Simulation summary

1. isolated neutral C–F atom pair, lowest-lying state found, central collision (b = 0), energy in the centre-of-mass frame: scalar-relativistic MP2 (remark: not checked against measurements) distance of closest approach r_0 at E = 1 eV 0.929 Å, distance of closest approach r_0 at E = 3 eV 0.899 Å, distance of closest approach r_0 at E = 10 eV 0.827 Å, distance of closest approach r_0 at E = 30 eV 0.714 Å, distance of closest approach r_0 at E = 100 eV 0.557 Å, distance of closest approach r_0 at E = 300 eV 0.4008 Å
2. an isolated pair of neutral Fe and Pt atoms, lowest electronic state found, head-on collision, by centre-of-mass energy: scalar-relativistic r²SCAN (remark: not checked against measurements) distance of closest approach r_0 at E = 300 eV 0.859 Å, distance of closest approach r_0 at E = 1000 eV 0.648 Å, distance of closest approach r_0 at E = 3000 eV 0.4715 Å
3. isolated neutral Ar–Y atom pair, lowest-lying state found, central collision (b = 0), energy in the centre-of-mass frame: scalar-relativistic PBE0 (remark: not checked against measurements) distance of closest approach r_0 at E = 1 eV 2.376 Å, distance of closest approach r_0 at E = 3 eV 2.062 Å, distance of closest approach r_0 at E = 10 eV 1.726 Å, distance of closest approach r_0 at E = 30 eV 1.415 Å, distance of closest approach r_0 at E = 100 eV 1.081 Å, distance of closest approach r_0 at E = 300 eV 0.809 Å
4. isolated neutral Tc–Ag atom pair, lowest-lying state found, central collision (b = 0), energy in the centre-of-mass frame: scalar-relativistic ωB97M-V (remark: not checked against measurements) distance of closest approach r_0 at E = 1000 eV 0.695 Å, distance of closest approach r_0 at E = 3000 eV 0.4947 Å
5. isolated neutral Ni–Ru atom pair, lowest-lying state found, central collision (b = 0), energy in the centre-of-mass frame: scalar-relativistic PBE0 (remark: not checked against measurements) distance of closest approach r_0 at E = 1 eV 1.708 Å, distance of closest approach r_0 at E = 3 eV 1.626 Å, distance of closest approach r_0 at E = 10 eV 1.452 Å, distance of closest approach r_0 at E = 30 eV 1.254 Å, distance of closest approach r_0 at E = 100 eV 1.020 Å, distance of closest approach r_0 at E = 300 eV 0.807 Å
6. isolated neutral Li–Sr atom pair, lowest-lying state found, central collision (b = 0), energy in the centre-of-mass frame: scalar-relativistic MP2 (remark: not checked against measurements) distance of closest approach r_0 at E = 3000 eV 0.1744 Å
7. isolated neutral Ne–Na atom pair, lowest-lying state found, central collision (b = 0), energy in the centre-of-mass frame: scalar-relativistic Hartree-Fock (remark: not checked against measurements) distance of closest approach r_0 at E = 1 eV 1.778 Å, distance of closest approach r_0 at E = 3 eV 1.517 Å, distance of closest approach r_0 at E = 10 eV 1.260 Å, distance of closest approach r_0 at E = 30 eV 1.035 Å, distance of closest approach r_0 at E = 100 eV 0.748 Å, distance of closest approach r_0 at E = 300 eV 0.4975 Å
8. an isolated pair of neutral N and K atoms, lowest electronic state found, head-on collision, by centre-of-mass energy: scalar-relativistic Hartree-Fock (remark: not checked against measurements) distance of closest approach r_0 at E = 1 eV 2.103 Å, distance of closest approach r_0 at E = 3 eV 1.778 Å, distance of closest approach r_0 at E = 10 eV 1.303 Å, distance of closest approach r_0 at E = 30 eV 0.984 Å, distance of closest approach r_0 at E = 100 eV 0.749 Å, distance of closest approach r_0 at E = 300 eV 0.545 Å
9. an isolated pair of neutral C and Hg atoms, lowest electronic state found, head-on collision, by centre-of-mass energy: scalar-relativistic LDA (remark: not checked against measurements) distance of closest approach r_0 at E = 1000 eV 0.4564 Å, distance of closest approach r_0 at E = 3000 eV 0.3027 Å
10. an isolated pair of neutral K and Sn atoms, lowest electronic state found, head-on collision, by centre-of-mass energy: scalar-relativistic CCSD(T) (remark: not checked against measurements) distance of closest approach r_0 at E = 1000 eV 0.599 Å, distance of closest approach r_0 at E = 3000 eV 0.4053 Å
11. isolated neutral Mn–Ir atom pair, lowest-lying state found, central collision (b = 0), energy in the centre-of-mass frame: scalar-relativistic CCSD(T) (remark: not checked against measurements; lacks spin-orbit coupling, which matters here; less sure, as one determinant describes the pair poorly) distance of closest approach r_0 at E = 1 eV 1.776 Å, distance of closest approach r_0 at E = 3 eV 1.677 Å
12. isolated neutral Co–Ru atom pair, lowest-lying state found, central collision (b = 0), energy in the centre-of-mass frame: scalar-relativistic LDA (remark: not checked against measurements) distance of closest approach r_0 at E = 1 eV 1.525 Å, distance of closest approach r_0 at E = 3 eV 1.475 Å, distance of closest approach r_0 at E = 10 eV 1.364 Å, distance of closest approach r_0 at E = 30 eV 1.210 Å, distance of closest approach r_0 at E = 100 eV 1.001 Å, distance of closest approach r_0 at E = 300 eV 0.800 Å